Calculated properties

formula; space group; method; result
Sr3AgGa; #63; r2SCAN+rVV10; "states at the Fermi level per eV per atom of its element (Sr 4d) 0.63; states at the Fermi level per eV per atom of its element (Ag 4d) 0.060; states at the Fermi level per eV per atom of its element (Ga 4s) 0.017; states at the Fermi level per eV per atom of its element (Ga 4p) 1.07"
Na2Cd2TeO6; C2/m; r2SCAN with spin–orbit coupling; "valence spin splitting 0.00 meV; valence spin splitting coefficient α 0.00 eV Å; conduction spin splitting 0.00 meV; conduction spin splitting coefficient α 0.00 eV Å"